Simulation summary

formula & system & method & remark & reaction energy of the ligand's uptake [eV] \\
\hline
bare ($\bar{1}$11) surface of monoclinic ZrO$_2$ & reaction Zr* + HCOOH(g) → Zr(HCOO)* + H* (on O) at a top Zr atom (originally bonded to 6 O), 1.33 nm² surface cell & rev-vdW-DF2//r2SCAN+rVV10 & not checked against measurements & -2.41 \\